Simulation summary

MoRu [Pm-3m]
functional: mBEEF
magnetic moment: 0.5 μ_B/atom

Co3Ir [Pm-3m], in the IrPd3 lattice
functional: r²SCAN+SOC
magnetic moment: 1.8 μ_B/atom

Co3Pt5 [Pmm2], in the Co3Ni5 lattice
functional: DFT-HSE06
magnetic moment: 1.0 μ_B/atom

Ni7Co [R-3m], on the lattice of Fe7Co
functional: BEEF-vdW
magnetic moment: 0.7 μ_B/atom

F6MoRa [R-3m], under biaxial strain of -2% in the (11-20) plane
functional: DFT-HSE06
magnetic moment: 0.2 μ_B/atom

Co3CuNi3 [Cm], in the Co3Pt3Cu lattice
functional: DFT-r2SCAN
magnetic moment: 1.2 μ_B/atom

Ni4PdPt3 [Pmm2]
functional: MGGAC
magnetic moment: 0.6 μ_B/atom

CoPt2 [I4/mmm]
functional: WC
magnetic moment: 0.9 μ_B/atom

BaFeO6Rh [P312], P = 1.5 GPa
functional: DFT-PBEsol
remark: doubtful
magnetic moment: 0.1 μ_B/atom

D03-ordered AlFe3, -0.75% [110] uniaxial strain
functional: DFT-r2SCAN
remark: doubtful: the cells may differ in a second way, such as a distortion that only some of them made, so their differences needn't come from the stated change
magnetic moment: 1.9 μ_B/atom
observed: unstrained AlFe3 (Fm-3m): saturation moment per atom 1.3 μB

CoPt7 [I4/mmm]
functional: AM05
magnetic moment: 0.4 μ_B/atom

AsCoFe [P-62m]
functional: PBEsol+SOC
magnetic moment: 0.7 μ_B/atom

MnPd2Zn [Fm-3m]
functional: DFT-PBEsol
magnetic moment: 1.1 μ_B/atom

Fe6GaTa [P4/mmm], -1.5% [001] uniaxial strain
functional: DFT-PBEsol
magnetic moment: 1.4 μ_B/atom

CrN6TaW4 [P-6m2]
functional: MGGAC
magnetic moment: 0.3 μ_B/atom

BaCrLi2O4 [I-42m], in the Li2SrCrO4 lattice
functional: DFT-HSE06
magnetic moment: 0.2 μ_B/atom